Mg2CdZn3Te6 (P3m1) by r2SCAN => conduction-band effective mass 0.14 m_e
Mg2CdZn2S5 (I-4m2) by TASK => conduction-band effective mass 0.28 m_e
Cu2TiF6 (P-31m) by PBEsol (remark: doubtful) => conduction-band effective mass 3.23 m_e
Ag2Hf2NbPO10 (C2) by PBEsol => conduction-band effective mass 0.52 m_e